Computed values

With HISS, we obtain for a (110) slab of Sr$_{2}$Ir (about 8 Å thick, with Pt for the outermost Ir) a work function of 2.73 eV.

With r2SCAN meta-GGA, we obtain for the tetragonal AuIn$_{8}$(101) surface (I4/mmm, no. 139) (8.2 Å film) (remark: doubtful: this method may have relaxed the cell to another structure than the given one) a work function of 3.88 eV.

Calculations on a sheet of ZrSnSSe3 (Pmn21) (1 layer) with DFT-LDA (remark: doubtful) yield a work function of 6.23 eV.

Calculations on a (11$\bar{2}$0) slab of HfAgZn (about 9 Å thick, with Au for the outermost Ag) with HISS yield a work function of 4.73 eV.

With DFT (PBEsol), we obtain for the (110) surface of YScIrZn (F-43m) (7.1 Å film) a work function of 3.56 eV.

Calculations on the trigonal Mg$_{3}$Pd$_{4}$Al$_{2}$(10$\bar{1}$1) surface (P$\bar{3}$m1, no. 164) (10.3 Å film) with HSE03 yield a work function of 3.93 eV.

Calculations on the (110) surface of RhNiCu4 (P4/mmm) (3.6 Å film) with DFT (PBEsol) yield a work function of 4.96 eV.

With r2SCAN meta-GGA, we obtain for the trigonal AsTe$_{2}$(11$\bar{2}$0) surface (P$\bar{3}$m1, no. 164) (14.5 Å film) a work function of 4.98 eV.